{"compound": "reaction RuF* → Ru* + F* on Ru(0001) precovered with 7.9 SiF per nm²", "system": "surface cell area 1.02 nm²", "method": "RPBE//rev-vdW-DF2", "remark": "this method puts whole depositions too far uphill; the layer rearranges into a lower form than its reference; the layer has a lower arrangement that the search missed; the search may have missed a lower arrangement of the layer", "reaction energy (each species adsorbed separately) [eV]": -0.02}
{"compound": "the reaction CH2CH* → CH2C* + H* on Mo(110)", "method": "RPBE//rev-vdW-DF2", "remark": "not checked against measurements", "reaction energy (each species adsorbed separately) [eV]": -0.21}